At the r²SCAN level, a sheet of Zr2TiS6 (space group C2/m) (1 layer) shows a calculated smallest direct gap of 0.969 eV.
According to PBEsol, a thin (100)-oriented layer of potassium cuprate(III) (thickness of about 9 Å, with substitution of the outermost K by Na) has a calculated smallest direct gap of 0.667 eV.
According to HISS, the (001) facet of ScSbO4 (space group P21/c, monoclinic) (d_slab = 5.3 Å) has a calculated smallest direct gap of 4.878 eV.
According to HSE06, the (11-20) surface of Sn2Ge3SeTe4 (space group R3m) (6.5 Å film) (remark: doubtful: the cell's symmetry or starting geometry may have kept it from a lower structure) has a calculated smallest direct gap of 1.056 eV.